Calculated properties

## tetragonal Al3Cu3Ag (#107)
HSE results
calculated band gap E_g: 0.00 eV

## monoclinic AlScY2N4 (#12)
GGA-PBEsol results
volume per atom: 12.1 Å³/atom

## triclinic Ta2PtTe6 (#2)
HSE06+D3(BJ) results
calculated band gap E_g: 0.00 eV

## VFeCoPd (Pmmm)
GGA-PBEsol results
remark: doubtful
density: 9.391 g/cm^3
mean nearest-neighbour distance: 2.564 Å
cell parameter a: 3.595 Å
b-axis length: 3.657 Å
length of lattice vector c: 3.660 Å
average distance from the Pd site to its 12 nearest neighbors: 2.572 Å

## tetragonal CuCoTi2 (#139)
r²SCAN results
v_t (polycrystal): 2.965 km s⁻¹
Debye temperature derived from elastic moduli: 412.2 K

## orthorhombic Al4Pt2Mo2Ti (#21), under 4 GPa
HSE12s+SOC results
calculated band gap E_g: 0.00 eV

## tetragonal Bi3Cd4Cs (#123)
PET-OMat-S (machine-learned potential) results
volume per atom: 35.8 Å³/atom

## tetragonal Ir3MoZr4 (#139)
PET-OMat-S (machine-learned potential) results
ΔE_f: -0.72 eV/atom